BaRuIn3 (space group Pm-3m) | AM05 | mean density of states in a window of roughly ±0.2 eV centred on E_F 0.609 states/eV per atom
Hf₂SrBaO₆ (space group R3, no. 146) | r2SCAN+D3(BJ)-ATM | average electron effective mass 0.47 m_0
Mo₂ZrSiC₄ (space group P3m1, no. 156) | DFT (PBEsol) (remark: without LO-TO splitting) | highest phonon wavenumber at q = 0 (without LO–TO splitting) 753 cm^-1
FrLaO2 (space group P63/mmc) | PET-MAD-S 1.6 (machine-learned potential) | atomic volume 22.1 Å3/atom
Au₂Cs₃I (space group Immm, no. 71), -3% uniaxial strain along [001] | HSE06 hybrid DFT | unit cell dimension a 5.457 Å | lattice parameter b 7.626 Å | lattice constant c 15.62 Å | calculated density 4.697 g/cc | avg. NN distance r_NN 3.734 Å | minimum first-shell distance around Cs 3.710 Å
AsSCl (space group P3m1, no. 156), on the lattice of SbSCl | rev-vdW-DF2 (remark: without LO-TO splitting) | highest phonon wavenumber at q = 0 (without LO–TO splitting) 273 cm^-1
Mo₄HfSe₁₀ (space group P3̄m1, no. 164), on the lattice of HfSn4Se10 | TASK | net magnetic moment μ 0.53 Bohr magnetons per atom
GaCu₂Ag (space group P6̄m2, no. 187) | PET-OMAD-S (machine-learned potential) | elastic stiffness constant C44 49.02 GPa | VRH Poisson's ratio 0.334 | polycrystalline longitudinal sound velocity 4.433 km s⁻¹ | aggregate shear-wave velocity V_S 2.214 km s⁻¹ | elastic-constant Debye temperature T_D 308.6 K